First-principles data

An O atom (neighbours Ga at 1.82 Å (which has 4 O), Zn at 1.99 Å (4 O), In at 2.10 Å (5 O)) in amorphous InGaZnO4 of low density (5.53 g/cm³) (defect-free, quenched sample 2, 1 eV broadening, energy scale calibrated to ZnO's measured peak) was studied in r2SCAN with a full core hole (remark: not checked against measurements; a learned potential made the glass), where its peak cross-section of the O K-edge absorption (1st of 4 peaks) equals 1.05 Mb, its peak cross-section of the O K-edge absorption (2nd of 4 peaks) equals 0.79 Mb, its peak cross-section of the O K-edge absorption (3rd of 4 peaks) equals 0.75 Mb and its peak cross-section of the O K-edge absorption (4th of 4 peaks) equals 0.48 Mb.